Cs1 Cu1 Se3 Zn2 (P222₁) by HSE -> computed band gap 2.64 eV
Be2 Co1 Cu2 (I4/mmm) by GGA-PBE -> net moment 0.00 μB/atom
In4 S8 Sn1 (R3m) by HSE -> computed least direct gap 1.31 eV, density 4.49 g/cm³, energy above competing phases 16 meV/atom; vs measured: In4 S8 Sn1 (Fd-3m): band gap = 2.0 eV (approximate)
beta′-YMg₇ by GGA-PBE -> shear modulus 19 GPa, Young's modulus 49 GPa
H2 O4 U1 (Aea2) by r²SCAN+rVV10 -> net moment 0.00 μB/atom
H5 Ni1 Sr2 (Pmn2₁) by HSE -> net moment 0.00 μB/atom
Gd3HgB (Pm-3m) by r²SCAN -> shear modulus 27 GPa, Young's modulus 70 GPa
NaBa2ReO6 (R-3) by GGA-PBE -> net moment 0.00 μB/atom
Fe2 Li3 O5 (C2/m) by PBE+U -> density 3.88 g/cm³
Ga1 Mn1 Y1 (P6̄2m) by GGA-PBE -> density 5.88 g/cm³, energy above competing phases 139 meV/atom, cohesive energy 3.88 eV/atom, states at Fermi level 0.81 per eV per atom
Rb3 Se4 V1 (I4̄3m) by GGA-PBE -> net moment 0.00 μB/atom
Al2 Gd1 Si2 (P3̄m1) by GGA-PBE -> bulk modulus 75 GPa
α-quartz-type FePO₄ (P3₁21) by r²SCAN+U -> computed band gap 3.00 eV
Al2 Br1 Cl1 O2 (Pmm2) by r²SCAN -> density 3.44 g/cm³, energy above competing phases 30 meV/atom, cohesive energy 5.07 eV/atom
Cu1 Fe2 Na1 Se4 (P2₁) by r²SCAN -> energy of formation -0.54 eV/atom
Be10 N2 O7 (R3m) by GGA-PBE -> density 2.87 g/cm³, energy above competing phases 29 meV/atom, cohesive energy 5.93 eV/atom
Fe1 K1 Na1 O3 (C2/c) by r²SCAN+U -> density 3.40 g/cm³, energy above competing phases -16 meV/atom
Br2 H1 Lu1 O1 (P1̄) by r²SCAN+D4 -> computed band gap of a free layer 5.40 eV
filled skutterudite NdFe₄Sb₁₂ by r²SCAN -> bulk modulus 76 GPa
Be2 Mn1 Rh1 (Fm3̄m) by r²SCAN -> density 6.92 g/cm³, cohesive energy 4.56 eV/atom, states at Fermi level 0.247 per eV per atom
Co1 Fe2 Lu1 (R3̄m) by r²SCAN -> density 9.72 g/cm³, energy above competing phases 36 meV/atom, cohesive energy 4.73 eV/atom, states at Fermi level 0.41 per eV per atom
Eu3 Rh4 Te5 Y4 (R3̄m) by GGA-PBE -> volume 27.8 Å³/atom
Cl6 Cu1 Na1 Rb2 (Fm3̄m) by r²SCAN+rVV10 -> volume 25.1 Å³/atom
ThTi2N4 (P212121) by r²SCAN -> density 6.51 g/cm³, cohesive energy 6.65 eV/atom
Al1 Co1 Gd1 La1 O6 (Pm) by r²SCAN+U -> volume 10.8 Å³/atom
Cl3 Fe1 (C2/m) by r²SCAN+rVV10 -> energy of formation -1.11 eV/atom; vs measured: Cl3 Fe1 (R-3): formation enthalpy = -96.4 kcal/mol (291 K)
Co1 Fe1 Zr1 (Imma) by r²SCAN -> energy of formation -0.21 eV/atom
Hf1 Pb1 S3 (Pnma) by r²SCAN -> bulk modulus 83 GPa
Ba1 Cu1 In1 S2 Se1 (Cmcm) by r²SCAN+rVV10 -> net moment 0.00 μB/atom
Be1 P2 Si1 (Pna2₁) by r²SCAN -> volume 16.7 Å³/atom
Ba1 F1 Mo1 O2 (P4/mmm) by GGA-PBE -> volume 14.5 Å³/atom
CrNbF6 (P-1) by r²SCAN+U -> density 3.72 g/cm³, energy above competing phases 30 meV/atom